We ran r2SCAN on Sc6P2O in P2_1/c, no. 14 and found that its DOS at E_F is 0.78 per eV per atom.

We ran r2SCAN on V2RuB2 in Cmmm and found that its DOS at E_F is 0.61 per eV per atom.

We ran r2SCAN on Mo2IrPt in Pmm2, no. 25 and found that its DOS at E_F is 0.51 per eV per atom.

We ran r2SCAN on V2Mo4Al3C3 in C2/c, no. 15 and found that its DOS at E_F is 0.69 per eV per atom.

When BaRuSnP in P4/nmm, no. 129 is calculated with r2SCAN+rVV10, the DOS at E_F is 0.34 per eV per atom.

We ran r2SCAN on La2Fe2In in Immm, no. 71 and found that its DOS at E_F is 0.77 per eV per atom.

When La3RuRh in P2_1/c, no. 14 is calculated with r2SCAN, the DOS at E_F is 0.53 per eV per atom.

When Ni4Pd5Pt2 in C2/m, no. 12 is calculated with r2SCAN, the DOS at E_F is 0.77 per eV per atom.